Simulation summary

When NbV3Rh4In2 (Amm2) is calculated with DFT (r2SCAN) (remark: doubtful: the average over energy may be far from the value at the Fermi level itself, and can even change the other way), the electronic DOS in a window of about ±0.4 eV centered on the Fermi energy is 0.757 states/eV per atom.
When Cr substituting for Nb in HfNb2AlC2 (P63/mmc) (25% Cr) is calculated with DFT (r2SCAN), the electronic DOS in a window of about ±0.4 eV centered on the Fermi energy is 0.300 states/eV per atom, the spin polarization ratio near the Fermi energy is 20.53 %, the total spin magnetic moment of the cell is 2.546 Bohr magnetons and the maximum local spin moment is 2.304 Bohr magnetons.